DFT results

| crystal | symmetry | system | theory | remark | result |
|---|---|---|---|---|---|
| Co6 Hf1 Zn5 | Cmmm | (010) surface plane, film 6.1 angstroms in thickness | MACE-MPA-0 (machine-learned potential) | - | surface formation energy 1.6 J/m^2 |
| Al1 As4 Ga3 | P2₁ | germanium-on-gallium substitution (GeGa) (site 3 of 3), on 1 of 12 sublattice sites | MACE-MPA-0 (machine-learned potential) | - | substitution energy 0.5 eV |
| Cr1 O4 W1 | Cmmm | (010) surface plane, film 6.7 angstroms in thickness | DFT (r2SCAN) | not the ground state | surface formation energy 0.9 J/m^2 |
| Bi1 Cu3 O4 | Pm3̄n | neutral interstitial hydrogen atom (Hᵢ), 32-atom host supercell, chemical potentials taken from the elemental phases | DFT (r2SCAN) | - | E_f 0.3 eV |
| eitelite Na₂MgC₂O₆ | - | silicon-on-carbon substitution (SiC), on 1 of 8 sublattice sites | DFT (PBEsol) | - | substitution energy -2.0 eV |
| Al4 Ir5 Zn1 | P4/mmm | (101) surface plane, film 11.7 angstroms in thickness | r²SCAN+D3(BJ) | - | work function Φ 4.0 eV |
| Cd1 O8 Sn6 Zn1 | Pm | neutral missing oxygen atom (VO) (site 6 of 8), 32-atom host supercell, chemical potentials taken from the elemental phases | r²SCAN+D3(BJ) | - | E_f 3.1 eV |
| Co2 La2 Mg1 | P4/mbm | - | hybrid DFT (HSE06) | doubtful: it includes the strain energy of another functional's geometry | enthalpy of formation 0.3 eV/atom |
| Ti3Ir2NiInAl2 | Amm2 | neutral Ni-on-Ir antisite, 27-atom cell | hybrid DFT (HSE06) | - | electronic density of states near the Fermi level (within about 0.4 eV) 0.255 states/eV per atom |
| Ti4Mo4C3N5 | P3m1 | B substituting for N (site 3 of 5), 6.67% B | DFT (r2SCAN) | - | electronic density of states near the Fermi level (within about 0.4 eV) 0.508 states/eV per atom |
| PdPt3Cu4 | Im-3m | - | PET-OMAD-S (machine-learned potential) | - | highest Γ-point phonon frequency of the simulation cell 239.7 cm-1; ΔE_mix vs. Pm3̄m PdCu and Pm3̄m PtCu -11.05 meV atom⁻¹ |
| Ag1 Au1 S2 | P2₁/c | neutral missing sulfur atom (VS) (site 1 of 2), cell size N_atoms = 32 | hybrid DFT (HSE06) | - | calculated maximum gap around the Fermi energy 0.729 eV; calculated HOMO-LUMO energy gap ΔE_HL 0.729 eV |
| delta-gallium selenide | - | 2D sheet, 1 layer thick | r²SCAN+rVV10 | doubtful: it includes the strain energy of another functional's geometry | enthalpy of formation -0.6 eV/atom |
| LiMgAs | F-43m | - | DFT (PBEsol) | - | B_0 49 GPa |
| Al1 Ga1 N1 Sb1 | Cc | - | DFT (PBEsol) | - | calculated maximum gap around the Fermi energy 0.402 eV; calculated HOMO-LUMO energy gap ΔE_HL 0.402 eV |
| Sn3Ge5Si4 | Pm | - | DFT-LDA | - | B_0 70 GPa |
| CaCu3 | R-3m | (11-20) surface, 6.2 Å film | DFT (r2SCAN) | - | work function Φ 3.9 eV |
| Ge7S2Se2Te3 | Cm | neutral Se vacancy (site 2 of 2), 56-atom cell | DFT (r2SCAN) | - | average nearest-neighbor outward relaxation at the defect site -0.091 angstrom; maximum displacement of a host atom from its unrelaxed position 0.258 angstrom |
| Mg1 Te3 Zn2 | Cc | (010) surface plane, film 6.6 angstroms in thickness | optPBE-vdW | - | electron affinity (EA) 3.5 eV |
| Ag2 K1 Rb1 Te2 | P3̄m1 | - | DFT (r2SCAN) | - | calculated E_g 0.9 eV |
| Hf1 S2 Te2 Zr1 | - | neutral missing hafnium atom (VHf) in a sheet, cell size N_atoms = 36 | hybrid DFT (HSE06) | - | calculated maximum gap around the Fermi energy 0.734 eV |
| Co5Ga4Ge | P4/mmm | (110) surface, 8.0 Å film | DFT (r2SCAN) | doubtful | work function Φ 4.8 eV |
| Li1 N4 Nb1 Sc2 | Fmm2 | - | DFT (PBEsol) | - | volume per atom 11 Å3/atom |
| Bi2 Po2 S1 | R3̄m | 2D sheet, 2-layer slab | HSE06+D3 | - | cleaving energy 0.3 J/m^2 |